DFT results

Compound & Space group & System & Functional & Calculated lowest direct band-gap energy E$_{dir}$ [eV] \\
\hline
CsAu3S2 & P-3m1 & - & HSE06 & 3.413 \\
RbCdP & P6$_3$/mmc, no. 194 & on the lattice of KCdP & TPSS & 0.479 \\